Within r2SCAN, NaCaSbO4(101) (Pnma, No. 62) (remark: may be polar) is found to have a surface energy γ of 1.02 J m-2.
Within r2SCAN, Ni2Pd4GaSi5 (Pmc21, No. 26) is found to have a decomposition energy ΔEd (compound minus competing phases) of 34 meV/atom and a DOS at the Fermi level of 0.25 per eV per atom.
PbThCl6 (P-1) (no spin) was studied in r2SCAN+rVV10, where its formation energy equals -2.11 eV per atom.
Within HSE06, PbSe (lead selenide) (Cmcm, No. 63) is found to have a theoretical minimum direct band gap of 1.29 eV. Experiment gives PbSe (rocksalt, Fm-3m) a smallest direct gap of 0.29 eV (300 K, direct).
CsRbSiTe3 (P-1) was studied in PBEsol, where its mass density equals 4.18 g/cm^3 and its decomposition energy ΔEd (compound minus competing phases) equals 13 meV/atom.
NaMg3Ga3Te8 (P-4, No. 81) was studied in r2SCAN, where its net magnetization equals 0.00 μB/atom.
AgAl3As2S2 (Pmc21, No. 26) was studied in r2SCAN, where its mass density equals 3.78 g/cm^3, its decomposition energy ΔEd (compound minus competing phases) equals 32 meV/atom and its atomisation energy per atom equals 3.91 eV per atom.
Zr4Ta2Pd16Ga7 (P4/mmm) was studied in r2SCAN, where its mass density equals 10.50 g/cm^3, its decomposition energy ΔEd (compound minus competing phases) equals 72 meV/atom, its atomisation energy per atom equals 4.93 eV per atom and its DOS at the Fermi level equals 0.41 per eV per atom.